DFT results

Bi3Ga5O12 (bismuth gallium oxide) in Ia-3d, copper interstitial (Cu_{i}) by the study of a defect (r²SCAN, against HSE06's band edges) => formation energy of the defect with the Fermi level at mid-gap, under growth conditions that favour it 2.86 eV, formation energy of the interstitial with the Fermi level at midgap, referenced to the pure element 2.86 eV
In3CuAs2Se2 in P-4m2, lithium interstitial (Li_{i}) by the study of a defect (r²SCAN+rVV10, against HSE06's band edges) => formation energy of the defect with the Fermi level at mid-gap, under growth conditions that favour it 0.73 eV, formation energy of the interstitial with the Fermi level at midgap, referenced to the pure element -1.23 eV
Hg2CuBSe4 in I-4, lithium interstitial (Li_{i}) by the study of a defect (r²SCAN, against HSE06's band edges) => formation energy of the defect with the Fermi level at mid-gap, under growth conditions that favour it 0.68 eV, formation energy of the interstitial with the Fermi level at midgap, referenced to the pure element -1.45 eV
HgAg2GeTe2S2 in C2, copper interstitial (Cu_{i}) by the study of a defect (r²SCAN+rVV10, against HSE06's band edges) => formation energy of the defect with the Fermi level at mid-gap, under growth conditions that favour it 0.64 eV, formation energy of the interstitial with the Fermi level at midgap, referenced to the pure element 0.27 eV